First-principles data

r2SCAN predicts that the NbTaHfC3 (11-20) surface (P3m1) (9.5 Å film) has a density of states within about 0.2 eV of the Fermi level of 0.319 states/eV per atom.